Relaxed structures from a DFT study of Te on As's site at the As core of the Lomer edge dislocation in GaAs (F-43m)

They can include metastable forms and reference structures, such as a clean host or a free molecule. Learned potentials proposed many of the starting structures, and made any amorphous part.

The defect in the dipole's cell (As279Ga280Te, charge +1), relaxed in r2SCAN:
560
Lattice="19.9079 -20.1493 -2.0116 19.9108 20.1493 1.9971 0 0 16.0337" pbc="T T T"
Ga 19.953 -18.005 -0.007
As 22.045 -16.567 -0.008
As 18.076 -16.514 -0.007
Ga 20.44 -12.253 -0.007
Ga 24.431 -12.288 -0.009
Ga 16.546 -12.142 -0.006
Ga 12.632 -11.979 -0.005
As 26.513 -10.888 -0.01
As 18.533 -10.756 -0.006
As 22.454 -10.815 -0.009
As 10.618 -10.673 -0.005
As 14.639 -10.68 -0.006
Ga 8.635 -6.674 -0.003
Ga 12.598 -6.674 -0.005
Ga 16.496 -6.567 -0.006
Ga 20.363 -6.481 -0.008
Ga 24.373 -6.478 -0.01
Ga 28.483 -6.392 -0.01
Ga 32.602 -6.395 -0.011
As 10.617 -5.361 -0.004
As 6.73 -5.224 -0.003
As 14.504 -5.225 -0.005
As 18.353 -5.039 -0.007
As 22.316 -5.031 -0.008
As 26.363 -4.989 -0.01
As 34.704 -4.981 -0.012
As 30.546 -4.872 -0.011
Ga 9.397 -1.24 -0.004
Ga 11.83 -1.24 -0.004
Ga 5.554 -0.824 -0.001
Ga 15.666 -0.825 -0.006
Ga 19.661 -0.75 -0.007
Ga 23.577 -0.791 -0.009
Ga 28.127 -0.778 -0.009
Ga 1.545 -0.744 0
Ga 37.332 -0.701 -0.013
Ga 33.249 -0.628 -0.012
As 19.558 -19.406 1.998
Ga 18.294 -15.097 1.997
Ga 22.259 -15.144 1.996
As 20.33 -13.675 1.997
As 24.347 -13.74 1.995
As 16.481 -13.518 1.999
Ga 18.529 -9.363 1.998
Ga 22.453 -9.371 1.996
Ga 26.502 -9.4 1.994
Ga 10.618 -9.33 2
Ga 14.627 -9.334 1.998
As 8.609 -8.016 2.001
As 12.626 -8.016 1.999
As 16.578 -7.935 1.998
As 20.47 -7.902 1.997
As 24.465 -7.933 1.995
As 28.516 -7.882 1.995
Ga 10.616 -4.03 2
Ga 6.847 -3.864 2.001
Ga 14.385 -3.865 2
Ga 18.153 -3.629 1.998
Ga 22.116 -3.611 2.003
Ga 26.225 -3.539 1.989
Ga 34.849 -3.527 1.993
Ga 30.589 -3.404 2.008
As 8.792 -2.513 2
As 12.44 -2.513 2.001
As 5.123 -2.215 2.003
As 16.107 -2.214 1.998
As 20.042 -2.15 1.998
As 24.049 -2.127 2.011
As 28.276 -2.087 2.043
As 37.001 -2.119 1.991
As 32.847 -2.029 1.995
Ga 8.181 1.906 2.002
Ga 13.043 1.908 1.999
Ga 4.055 2.096 2.004
Ga 17.167 2.096 2
Ga 21.166 2.142 2.015
Ga 35.928 2.205 1.991
Ga 28.799 2.664 2.01
Ga 32.271 2.689 2
As 10.615 3.104 2.001
As 6.24 3.465 2.002
As 14.987 3.466 2
As 19.085 3.584 1.999
As 23.014 3.674 2.014
As 34.291 3.937 1.994
As 26.794 3.952 2.005
As 30.524 4.271 1.992
Ga 8.602 7.713 2.001
Ga 12.636 7.713 2
Ga 16.712 7.863 1.999
Ga 20.7 7.908 1.999
Ga 24.598 8.016 2.001
Ga 28.514 8.175 1.994
As 10.619 9.238 2.001
As 14.633 9.26 2
As 18.687 9.338 1.999
As 22.61 9.398 1.997
As 26.506 9.473 1.995
Ga 24.648 13.586 1.996
Ga 16.775 13.676 1.999
Ga 20.78 13.673 1.998
As 18.829 15.12 1.998
As 22.79 15.111 1.997
Ga 25.075 2.33 2.179
Ga 19.953 -18.005 4.002
As 22.045 -16.567 4.001
As 18.076 -16.513 4.001
Ga 20.44 -12.252 4.001
Ga 24.432 -12.287 4
Ga 16.547 -12.141 4.003
Ga 12.632 -11.979 4.003
As 26.512 -10.887 3.999
As 18.534 -10.755 4.002
As 22.454 -10.815 4
As 10.621 -10.669 4.006
As 14.639 -10.68 4.002
Ga 8.635 -6.674 4.006
Ga 12.599 -6.674 4.003
Ga 16.495 -6.568 4.003
Ga 20.362 -6.482 4.002
Ga 24.376 -6.475 3.999
Ga 28.475 -6.387 3.998
Ga 32.601 -6.395 4.003
As 10.617 -5.361 4.005
As 6.73 -5.224 4.005
As 14.504 -5.225 4.003
As 18.353 -5.04 4.002
As 22.315 -5.035 4.006
As 26.358 -4.979 4.001
As 34.702 -4.98 3.998
As 30.544 -4.877 4.011
Ga 9.398 -1.239 4.005
Ga 11.831 -1.24 4.005
Ga 5.554 -0.824 4.007
Ga 15.67 -0.825 4.003
Ga 1.544 -0.744 4.008
Ga 19.676 -0.747 4.004
Ga 23.704 -0.696 4.01
Ga 37.331 -0.7 3.996
Ga 27.848 -0.624 4.01
Ga 33.246 -0.624 4
As 7.75 0.527 4.007
As 13.478 0.529 4.003
As 3.678 0.693 4.008
As 17.547 0.694 4.003
As 21.572 0.743 4.01
As 25.612 0.807 4.036
As 35.435 0.816 3.995
As 29.296 1.341 4.01
As 31.784 1.343 3.999
Ga 10.616 4.629 4.005
Ga 6.402 4.907 4.007
Ga 14.828 4.907 4.004
Ga 18.878 5.009 4.006
Ga 22.832 5.083 4.027
Ga 26.691 5.326 4.014
Ga 34.379 5.309 3.999
Ga 30.529 5.576 3.998
As 8.582 6.21 4.006
As 12.651 6.21 4.005
As 16.792 6.41 4.004
As 20.798 6.49 4.008
As 24.666 6.634 4.002
As 28.527 6.848 4.003
As 32.538 6.834 3.996
Ga 10.624 10.74 4.006
Ga 14.65 10.748 4.004
Ga 18.691 10.783 4.003
Ga 22.614 10.792 4.002
Ga 26.518 10.819 4
As 16.682 12.218 4.004
As 20.673 12.25 4.002
As 24.566 12.217 4
As 12.639 12.264 4.006
Ga 22.986 16.523 4.001
Ga 19.021 16.551 4.002
As 21.098 18 4.001
As 19.557 -19.406 6.006
Ga 18.294 -15.097 6.006
Ga 22.259 -15.144 6.005
As 20.33 -13.675 6.005
As 24.347 -13.74 6.004
As 16.48 -13.519 6.007
Ga 18.529 -9.363 6.007
Ga 22.453 -9.37 6.004
Ga 26.501 -9.399 6.003
Ga 10.62 -9.325 6.009
Ga 14.626 -9.335 6.007
As 8.609 -8.015 6.01
As 12.628 -8.013 6.008
As 16.578 -7.936 6.007
As 20.47 -7.903 6.006
As 24.465 -7.932 6.004
As 28.514 -7.88 6.004
Ga 10.616 -4.03 6.009
Ga 6.847 -3.864 6.01
Ga 14.384 -3.865 6.008
Ga 18.154 -3.629 6.006
Ga 22.122 -3.6 6.006
Ga 26.218 -3.522 6.004
Ga 34.842 -3.525 6.001
Ga 30.547 -3.368 6.004
As 8.792 -2.513 6.009
As 12.44 -2.513 6.009
As 5.122 -2.215 6.011
As 16.108 -2.215 6.007
As 20.043 -2.151 6.007
As 24.053 -2.121 6.006
As 36.997 -2.119 6
As 28.225 -2.032 6.008
As 32.838 -2.027 6.002
Ga 8.181 1.907 6.011
Ga 13.045 1.908 6.008
Ga 4.055 2.096 6.013
Ga 17.172 2.097 6.007
Ga 21.181 2.151 6.012
Ga 25.121 2.217 6.027
Ga 35.928 2.206 6
Ga 28.795 2.684 6.012
Ga 32.266 2.683 6.004
As 10.615 3.104 6.009
As 6.24 3.465 6.011
As 14.989 3.465 6.008
As 19.091 3.584 6.008
As 23.059 3.642 6.011
As 26.771 3.933 6.006
As 34.287 3.933 6.001
As 30.53 4.277 6.003
Ga 8.601 7.713 6.01
Ga 12.635 7.714 6.009
Ga 16.711 7.864 6.008
Ga 20.698 7.911 6.012
Ga 24.599 8.015 6.007
Ga 28.517 8.18 6.008
As 10.619 9.238 6.01
As 14.633 9.261 6.009
As 18.685 9.341 6.009
As 22.611 9.398 6.005
As 26.507 9.474 6.005
Ga 24.648 13.587 6.004
Ga 16.773 13.678 6.008
Ga 20.779 13.674 6.006
As 18.829 15.121 6.007
As 22.79 15.111 6.005
Ga 19.953 -18.005 8.01
As 22.045 -16.567 8.009
As 18.076 -16.513 8.01
Ga 20.44 -12.252 8.009
Ga 24.431 -12.287 8.008
Ga 16.547 -12.142 8.01
Ga 12.632 -11.979 8.013
As 26.512 -10.888 8.007
As 18.533 -10.756 8.01
As 22.454 -10.814 8.008
As 10.621 -10.669 8.012
As 14.639 -10.68 8.012
Ga 8.635 -6.674 8.014
Ga 12.598 -6.674 8.013
Ga 16.495 -6.568 8.011
Ga 20.364 -6.479 8.009
Ga 24.376 -6.472 8.008
Ga 28.472 -6.382 8.007
Ga 32.593 -6.386 8.006
As 10.617 -5.361 8.013
As 6.729 -5.224 8.014
As 14.504 -5.225 8.013
As 18.352 -5.04 8.01
As 22.316 -5.031 8.009
As 26.356 -4.978 8.007
As 34.699 -4.979 8.005
As 30.532 -4.861 8.006
Ga 9.398 -1.239 8.013
Ga 11.832 -1.24 8.013
Ga 5.554 -0.824 8.016
Ga 15.672 -0.824 8.011
Ga 1.544 -0.744 8.017
Ga 19.682 -0.744 8.01
Ga 23.719 -0.698 8.008
Ga 37.33 -0.7 8.004
Ga 27.822 -0.622 8.007
Ga 33.243 -0.622 8.005
As 7.749 0.527 8.015
As 13.479 0.529 8.011
As 3.678 0.693 8.017
As 17.549 0.693 8.009
As 21.579 0.743 8.009
As 25.619 0.812 8.009
As 35.434 0.816 8.003
As 29.288 1.338 8.006
As 31.776 1.342 8.005
Ga 10.616 4.629 8.013
Ga 6.402 4.907 8.015
Ga 14.829 4.907 8.011
Ga 18.88 5.011 8.01
Ga 22.845 5.065 8.009
Ga 26.682 5.312 8.007
Ga 34.377 5.307 8.005
Ga 30.531 5.58 8.006
As 8.582 6.21 8.014
As 12.651 6.21 8.013
As 16.793 6.41 8.011
As 20.808 6.481 8.01
As 24.666 6.633 8.008
As 28.521 6.838 8.007
As 32.54 6.837 8.005
Ga 10.621 10.741 8.014
Ga 14.649 10.748 8.014
Ga 18.689 10.786 8.011
Ga 22.615 10.793 8.009
Ga 26.518 10.821 8.008
As 16.68 12.22 8.012
As 24.566 12.219 8.008
As 12.638 12.264 8.017
As 20.673 12.25 8.01
Ga 22.985 16.523 8.01
Ga 19.018 16.552 8.011
As 21.097 18 8.01
As 19.558 -19.406 10.014
Ga 18.294 -15.097 10.014
Ga 22.259 -15.144 10.013
As 20.33 -13.675 10.013
As 24.347 -13.74 10.012
As 16.481 -13.518 10.015
Ga 18.529 -9.363 10.014
Ga 22.453 -9.37 10.012
Ga 26.501 -9.399 10.011
Ga 10.617 -9.33 10.018
Ga 14.626 -9.334 10.016
As 8.609 -8.016 10.018
As 12.626 -8.016 10.017
As 16.578 -7.935 10.016
As 20.47 -7.903 10.012
As 24.465 -7.932 10.011
As 28.514 -7.88 10.009
Ga 10.616 -4.029 10.018
Ga 6.846 -3.864 10.018
Ga 14.385 -3.865 10.017
Ga 18.154 -3.629 10.013
Ga 22.122 -3.599 10.011
Ga 26.218 -3.522 10.01
Ga 34.842 -3.525 10.009
Ga 30.547 -3.368 10.008
As 8.792 -2.512 10.017
As 12.44 -2.513 10.018
As 5.122 -2.215 10.02
As 16.108 -2.214 10.015
As 20.043 -2.151 10.012
As 24.053 -2.121 10.012
As 36.997 -2.119 10.008
As 28.226 -2.033 10.006
As 32.838 -2.027 10.008
Ga 8.181 1.907 10.019
Ga 13.045 1.908 10.015
Ga 4.054 2.095 10.021
Ga 17.172 2.097 10.012
Ga 21.181 2.151 10.006
Ga 25.12 2.217 9.991
Ga 35.928 2.206 10.007
Ga 28.795 2.685 10.001
Ga 32.266 2.683 10.007
As 10.615 3.104 10.017
As 6.24 3.465 10.019
As 14.989 3.465 10.015
As 19.091 3.584 10.013
As 23.059 3.642 10.008
As 26.771 3.933 10.009
As 34.287 3.933 10.008
As 30.53 4.277 10.009
Ga 8.601 7.713 10.018
Ga 12.635 7.714 10.017
Ga 16.712 7.863 10.015
Ga 20.698 7.911 10.008
Ga 24.599 8.014 10.01
Ga 28.517 8.181 10.006
As 10.618 9.239 10.017
As 14.633 9.259 10.016
As 18.685 9.34 10.014
As 22.611 9.398 10.012
As 26.506 9.473 10.011
Ga 24.647 13.587 10.012
Ga 16.771 13.678 10.016
Ga 20.778 13.674 10.014
As 18.827 15.121 10.015
As 22.789 15.111 10.014
Ga 19.953 -18.005 12.018
As 22.045 -16.567 12.017
As 18.076 -16.514 12.018
Ga 20.44 -12.252 12.018
Ga 24.432 -12.287 12.016
Ga 16.546 -12.142 12.019
Ga 12.632 -11.979 12.021
As 26.512 -10.887 12.015
As 18.533 -10.755 12.019
As 22.454 -10.815 12.016
As 10.618 -10.673 12.022
As 14.639 -10.68 12.02
Ga 8.635 -6.674 12.023
Ga 12.598 -6.674 12.02
Ga 16.495 -6.567 12.02
Ga 20.362 -6.482 12.016
Ga 24.376 -6.475 12.016
Ga 28.475 -6.387 12.014
Ga 32.601 -6.395 12.008
As 10.616 -5.361 12.022
As 6.729 -5.224 12.022
As 14.504 -5.225 12.02
As 18.353 -5.04 12.018
As 22.315 -5.035 12.012
As 26.358 -4.979 12.013
As 34.703 -4.98 12.012
As 30.544 -4.877 12.001
Ga 9.398 -1.239 12.022
Ga 11.831 -1.24 12.021
Ga 5.554 -0.824 12.024
Ga 15.67 -0.824 12.018
Ga 1.544 -0.744 12.025
Ga 19.676 -0.748 12.015
Ga 23.703 -0.696 12.007
Ga 37.331 -0.7 12.011
Ga 27.849 -0.624 12.004
Ga 33.246 -0.624 12.01
As 7.749 0.528 12.023
As 13.479 0.529 12.02
As 3.678 0.693 12.025
As 17.547 0.694 12.017
As 21.571 0.744 12.008
As 25.612 0.806 11.981
As 35.435 0.816 12.011
As 29.296 1.341 12.002
As 31.784 1.343 12.012
Ga 10.616 4.629 12.021
Ga 6.402 4.907 12.023
Ga 14.828 4.907 12.019
Ga 18.878 5.009 12.015
Ga 22.832 5.083 11.992
Ga 26.692 5.326 12.001
Ga 34.378 5.309 12.011
Ga 30.529 5.576 12.014
As 8.582 6.21 12.022
As 12.651 6.21 12.021
As 16.792 6.41 12.019
As 20.799 6.49 12.012
As 24.666 6.634 12.014
As 28.527 6.848 12.01
As 32.538 6.834 12.015
Ga 10.621 10.741 12.021
Ga 14.65 10.748 12.019
Ga 18.691 10.783 12.019
Ga 22.614 10.792 12.016
Ga 26.518 10.819 12.015
As 16.681 12.218 12.02
As 20.673 12.25 12.018
As 24.566 12.217 12.016
As 12.638 12.263 12.017
Ga 22.985 16.524 12.018
Ga 19.018 16.552 12.019
As 21.097 18 12.018
Ga 25.075 2.331 13.837
As 19.558 -19.406 14.023
Ga 18.293 -15.097 14.022
Ga 22.258 -15.144 14.022
As 20.33 -13.675 14.022
As 24.347 -13.74 14.02
As 16.479 -13.519 14.024
Ga 18.529 -9.363 14.023
Ga 22.453 -9.371 14.021
Ga 26.502 -9.4 14.02
Ga 10.618 -9.329 14.026
Ga 14.627 -9.334 14.024
As 8.609 -8.016 14.027
As 12.626 -8.016 14.025
As 16.578 -7.935 14.024
As 20.47 -7.902 14.022
As 24.465 -7.934 14.019
As 28.516 -7.882 14.018
Ga 10.616 -4.03 14.026
Ga 6.847 -3.864 14.026
Ga 14.384 -3.865 14.025
Ga 18.153 -3.629 14.022
Ga 22.116 -3.611 14.014
Ga 26.226 -3.539 14.025
Ga 34.849 -3.528 14.017
Ga 30.588 -3.404 14.004
As 8.792 -2.513 14.025
As 12.44 -2.513 14.026
As 5.123 -2.215 14.028
As 16.107 -2.214 14.023
As 20.042 -2.149 14.021
As 24.049 -2.128 14.005
As 28.276 -2.086 13.973
As 37.001 -2.119 14.016
As 32.847 -2.029 14.015
Ga 8.181 1.907 14.027
Ga 13.043 1.908 14.024
Ga 4.054 2.095 14.029
Ga 17.167 2.096 14.02
Ga 21.165 2.142 14.003
Ga 35.928 2.205 14.015
Ga 28.799 2.664 14.002
Ga 32.271 2.689 14.011
As 10.615 3.104 14.026
As 6.24 3.465 14.027
As 14.987 3.466 14.024
As 19.085 3.584 14.021
As 23.013 3.674 14.006
As 34.291 3.937 14.015
As 26.794 3.953 14.011
As 30.524 4.271 14.02
Ga 8.601 7.713 14.026
Ga 12.636 7.713 14.025
Ga 16.712 7.863 14.023
Ga 20.7 7.908 14.02
Ga 24.598 8.016 14.015
Ga 28.514 8.175 14.02
As 10.619 9.238 14.025
As 14.633 9.26 14.024
As 18.687 9.338 14.023
As 22.61 9.398 14.02
As 26.506 9.473 14.02
Ga 24.647 13.586 14.02
Ga 16.774 13.677 14.024
Ga 20.779 13.673 14.023
As 18.829 15.12 14.023
As 22.79 15.111 14.022
As 7.749 0.527 16.032
As 13.476 0.529 16.028
As 3.679 0.693 16.034
As 17.541 0.695 16.026
As 21.549 0.754 16.026
Te 25.679 0.824 16.025
As 35.437 0.815 16.02
As 29.325 1.341 16.023
As 31.804 1.354 16.022
Ga 10.616 4.629 16.03
Ga 6.402 4.907 16.032
Ga 14.828 4.907 16.028
Ga 18.878 5.008 16.027
Ga 22.843 5.082 16.026
Ga 26.674 5.318 16.025
Ga 34.377 5.308 16.022
Ga 30.527 5.576 16.023
As 8.582 6.21 16.031
As 12.651 6.21 16.029
As 16.793 6.41 16.028
As 20.803 6.484 16.027
As 24.665 6.64 16.025
As 28.519 6.836 16.024
As 32.536 6.834 16.022
Ga 10.624 10.74 16.029
Ga 14.65 10.748 16.028
Ga 18.691 10.783 16.028
Ga 22.615 10.792 16.025
Ga 26.517 10.819 16.025
As 16.682 12.218 16.028
As 20.674 12.249 16.027
As 24.566 12.217 16.025
As 12.639 12.264 16.028
Ga 22.986 16.523 16.026
Ga 19.021 16.551 16.027
As 21.098 18 16.026
